{"formula": "H interstitial in amorphous In-Sn-Zn-O (In:Sn:Zn = 3:1:2)", "case": "charge -1, as a hydroxyl whose O is bonded to Sn at 2.16 Å, In at 2.35 Å, In at 2.36 Å, with the next O 1.65 Å from H", "xc": "r²SCAN", "remark": "a learned potential made the glass; this method's wavenumbers just missed their lab check", "O-H stretching frequency in the harmonic approximation [cm⁻¹]": 3118, "O–H bond distance [Å]": 0.992, "net Bader charge of H [e]": 0.61}
{"formula": "interstitial H in amorphous In-W oxide (In:W = 14:1)", "case": "charge -1, as a hydroxyl whose O is bonded to In at 2.12 Å, In at 2.26 Å, with the next O 1.89 Å from H", "xc": "r²SCAN", "remark": "a learned potential made the glass; this method's wavenumbers just missed their lab check", "O-H stretching frequency in the harmonic approximation [cm⁻¹]": 3588, "O–H bond distance [Å]": 0.973, "net Bader charge of H [e]": 0.58}
{"formula": "hydrogen interstitial defect in a-In-Ge-O, In/Ge = 5/1", "case": "charge -1, as a hydroxyl whose O is bonded to In at 2.10 Å, In at 2.18 Å, with the next O 1.53 Å from H", "xc": "r²SCAN", "remark": "a learned potential made the glass; this method's wavenumbers just missed their lab check", "O-H stretching frequency in the harmonic approximation [cm⁻¹]": 2878, "O–H bond distance [Å]": 1.003, "net Bader charge of H [e]": 0.61}
{"formula": "hydrogen interstitial defect in a-In-Ti-O, In/Ti = 5/1", "case": "charge -1, as a hydroxyl whose O is bonded to In at 2.17 Å, Ti at 2.19 Å, In at 2.23 Å, with the next O 2.03 Å from H", "xc": "r²SCAN", "remark": "a learned potential made the glass; this method's wavenumbers just missed their lab check", "O-H stretching frequency in the harmonic approximation [cm⁻¹]": 3647, "O–H bond distance [Å]": 0.971, "net Bader charge of H [e]": 0.60}